{"compound": "clean tungsten (110) surface", "system": "reaction MoCl5 → MoCl4* + Cl* at a full inhibitor layer of FC6H4NH2 (bound by FC6H4NH2 → C6H5NF* + ½ H2; 2.7 per nm²), less one molecule per cell,, slab cell with a surface area of 1.48 nm²", "method": "rev-vdW-DF2//r²SCAN+rVV10", "remark": "not checked against measurements; the inhibitors move aside, over an unknown barrier", "TS energy relative to separated reactants [eV]": -4.35, "energy barrier with respect to the adsorbed state [eV]": 0.29, "ETS(inhibited) − ETS(uninhibited), each at its best site [eV]": 1.79, "ΔE_rxn (separated reactants → adsorbed products) [eV]": -5.61}
{"compound": "HfO2 (amorphous, bare surface)", "system": "reaction [C6H6N]* + Ru(tmm)(CO)3 → [C6H6N]Ru(tmm)(CO)2* + CO (Ru(tmm)(CO)3 = tricarbonyl(trimethylenemethane)ruthenium) at a full inhibitor layer of aniline (bound by aniline → C6H6N* + H*; 1.7 per nm²), slab cell with a surface area of 1.19 nm²", "method": "HSE06-D3(BJ)//r²SCAN+rVV10", "remark": "not checked against measurements; an unconfirmed saddle; one patch of a glass that a learned potential made", "TS energy relative to separated reactants [eV]": 1.38, "energy barrier with respect to the adsorbed state [eV]": 2.28}
{"compound": "amorphous SiO2 surface with 4.1 F atoms per nm²", "system": "reaction F* + Hf(MeCp)2Me(OMe) → OMe* + Hf(MeCp)2MeF (Hf(MeCp)2Me(OMe) = methoxo(methyl)bis(methylcyclopentadienyl)hafnium), slab cell with a surface area of 1.45 nm²", "method": "HSE06-D3(BJ)//r²SCAN+rVV10", "remark": "r2SCAN+rVV10 missed its lab check on barriers; a higher saddle may lie on the way; an unconfirmed saddle; one patch of a glass that a learned potential made; the slab has a lower form", "TS energy relative to separated reactants [eV]": -0.20}
{"compound": "amorphous MoO3 with an OH density of 4.1 nm⁻², as a model of native Mo oxide", "system": "reaction [C6H5N]H* + Ru(EtCp)2 → [C6H5N]Ru(EtCp)* + EtCpH (Ru(EtCp)2 = bis(ethylcyclopentadienyl)ruthenium) at a full inhibitor layer of aniline (bound by aniline + OH* → C6H6N* + H2O; 2.7 per nm²), less one molecule per cell,, slab cell with a surface area of 1.46 nm²", "method": "r²SCAN+rVV10", "remark": "not checked against measurements; one patch of a glass that a learned potential made", "TS energy relative to separated reactants [eV]": 1.41, "energy barrier with respect to the adsorbed state [eV]": 2.38, "ΔE_rxn (separated reactants → adsorbed products) [eV]": 0.44}
{"compound": "amorphous Al2O3 surface bearing 7.2 OH groups per nm²", "system": "reaction O-H* + MoCl5 → O-MoCl4* + HCl at a full inhibitor layer of pinacolborane (bound by HBpin + H* → BC6H12O2* + H2; 2.7 per nm²), less one molecule per cell,, slab cell with a surface area of 1.11 nm²", "method": "HSE06-D3(BJ)//r²SCAN+rVV10", "remark": "not checked against measurements; one patch of a glass that a learned potential made; the slab has a lower form", "TS energy relative to separated reactants [eV]": -0.42, "energy barrier with respect to the adsorbed state [eV]": 1.05, "ETS(inhibited) − ETS(uninhibited), each at its best site [eV]": 1.03, "ΔE_rxn (separated reactants → adsorbed products) [eV]": -1.35, "ΔE_rxn (separated reactants → separated products) [eV]": -1.60}
{"compound": "amorphous Si3N4 surface with 4.3 NH2 nm⁻² and 4.3 NH nm⁻²", "system": "reaction N-H* + Hf(NMe2)4 → N-Hf(NMe2)3* + HNMe2 (Hf(NMe2)4 = tetrakis(dimethylamido)hafnium) at a full inhibitor layer of benzoic acid (bound by PhCOOH + NH2* → C7H5O2* + NH3; 4.3 per nm²), slab cell with a surface area of 1.16 nm²", "method": "r²SCAN+rVV10", "remark": "not checked against measurements; from a constrained structure, not a true saddle; its edge-sharing tetrahedra may be unusually reactive; one patch of a glass that a learned potential made; the slab has a lower form", "TS energy relative to separated reactants [eV]": 7.22, "energy barrier with respect to the adsorbed state [eV]": 7.98, "ETS(inhibited) − ETS(uninhibited), each at its best site [eV]": 8.13}
{"compound": "bare Ru(0001)", "system": "reaction Ru(tmm)(CO)3 → Ru(tmm)(CO)2* + CO* (Ru(tmm)(CO)3 = tricarbonyl(trimethylenemethane)ruthenium) at a full inhibitor layer of pinacolborane (bound by HBpin → BC6H12O2* + ½ H2; 2.5 per nm²), 1.57 nm² cell", "method": "optB88-vdW//r²SCAN+rVV10", "remark": "not checked against measurements; the inhibitors move aside, over an unknown barrier; the top may be a constrained point on the way into the layer", "TS energy relative to separated reactants [eV]": 3.21, "ETS(inhibited) − ETS(uninhibited), each at its best site [eV]": 6.36}
{"compound": "bare TiN(100)", "system": "reaction Ru(cymene)(chd) → Ru(cymene)* + chd* (Ru(cymene)(chd) = (1,3-cyclohexadiene)(p-cymene)ruthenium) at a full inhibitor layer of bis(dimethylamino)dimethylsilane (bound by SiMe2(NMe2)2 → SiC4H12N* + C2H6N*; 1.1 per nm²), 1.78 nm² cell", "method": "optB88-vdW//r²SCAN+rVV10", "remark": "not checked against measurements; an unconfirmed saddle; other bonds change too", "TS energy relative to separated reactants [eV]": 1.21, "energy barrier with respect to the adsorbed state [eV]": 2.23}